Compound & Symmetry & Case & Theory & Remark & E$_{form}$ [eV/atom] & experiment \\
\hline
AlAs$_4$In$_3$ & P-43m & - & DFT-LDA & - & -0.27 & - \\
InGaAlAs3 & Pm & - & r2SCAN+D3(BJ) & doubtful: it includes the strain energy of another functional's geometry & -0.45 & - \\
B$_3$Fe$_2$Ni$_2$ & C2/c & - & PET-OMat-S (machine-learned potential) & - & -0.22 & - \\
Al$_3$B$_2$GaP$_6$ & Pm & - & GGA-PBE & - & -0.32 & - \\
Ge$_3$N$_8$Si$_3$ & Pm & - & GGA-PBEsol & doubtful: it includes the strain energy of another functional's geometry & -0.64 & - \\
Cu$_2$O & Pn-3m & - & DFT-LDA & doubtful: it includes the strain energy of another functional's geometry & -0.46 & formation enthalpy = -167.4 kJ/mol, or -0.5783 eV/atom (298 K) \\
HgSe$_2$Zn & P3m1 & - & SevenNet-l3i5 (machine-learned potential) & - & -0.42 & - \\
Cd$_4$Te$_5$Zn & Imm2 & - & GGA-PBE & - & -0.46 & - \\
S$_2$Se$_2$SnZr & P2/m & free-standing 2D crystal, 1L & PET-OMAD-S (machine-learned potential) & doubtful: it includes the strain energy of another functional's geometry & -0.88 & - \\
Pb$_4$Se$_4$SnTe & R3m & - & WC & doubtful: it includes the strain energy of another functional's geometry & -0.55 & - \\
Cd$_2$SSe$_4$Te$_5$Zn$_8$ & Pm & - & r2SCAN meta-GGA & doubtful: it includes the strain energy of another functional's geometry & -0.65 & - \\
Al$_2$As$_2$GaIn$_2$P$_3$ & Pm & - & MACE-MPA-0 (machine-learned potential) & - & -0.37 & - \\